According to ωB97X-D3(BJ), the gas-phase reaction Si(CH3)3(N(CH3)2) + SiH(OSiH3)3 → Si(CH3)3(Si(OSiH3)3) + HN(CH3)2 (second reactant: a molecular model of a hydride; surface modeled: silica) has a Si-Si distance (new bond in the first product) of 2.32 Å, a Si-Si Mayer bond order (new bond in the first product) of 0.89, a Hirshfeld charge on the Si at the reaction site in the first product of 0.30 e, a H-N distance (new bond in the second product) of 1.01 Å and a H-N Mayer bond order (new bond in the second product) of 0.98.
At the DFT-r2SCAN level, SiC (polytype 3C, space group F-43m, dopant Sn, Si-site dopant occupancy 3.7%, concentration 1.8×10²¹ cm⁻³) (periodic array of neutral dopants, at the undoped r2SCAN lattice, no spin-orbit coupling) (remark: the same calculation in HSE06 missed its lab check) shows a calculated change in the band gap on doping (between the host-like band edges) of -0.044 eV.